First-principles data

## amorphous Hf39Al32Zr29 oxide
r2SCAN+rVV10 results
remark: a learned potential made the glass
dielectric constant (electronic part): 4.06
static relative permittivity: 17.7

## Fe–Nb–B glass (80 at.% Fe, 8 at.% Nb and 12 at.% B)
DFT-r2SCAN results
remark: a learned potential made the glass
harmonic phonon specific heat at 500 K: 0.446 J/g·K
harmonic phonon specific heat at 600 K: 0.452 J/g·K